Calculated properties

## PbSnSe2 (11-20) (R-3m, no. 166), d_slab = 6.4 Å
DFT-PBE results
work function: 4.08 eV

## Zr4CN3 (010) (C2/m, no. 12), d_slab = 4.8 Å
DFT-PBEsol results
work function: 3.49 eV